First-principles data

crystal & system & functional & remark & ΔE$_{mix}$ vs. isostructural 2D SnSiSSe$_3$ and 2D SnSiSTe$_3$ [meV atom⁻¹] \\
\hline
Sn2Si2S2TeSe5 & sheet & DFT-PBE & doubtful: it includes the strain energy of another functional's geometry & 15.01 \\
Sn$_2$Si$_2$S$_2$Te$_5$Se & ultrathin sheet & DFT-PBE & doubtful: it includes the strain energy of another functional's geometry & 2.858 \\